First-principles data

monoclinic Hg2 S3 Zn1 in #9 / Stillinger-Weber (force field) / lowest optical phonon at the zone centre (negative if imaginary) 58.12 cm⁻¹